Q: What does PBEsol give for MnRuBi2P2 (Pm) (remark: doubtful: it relaxed to a cell whose proportions differ from the given one's by over 8%)?
A: The mean atomic volume is 18.2 Å³/atom.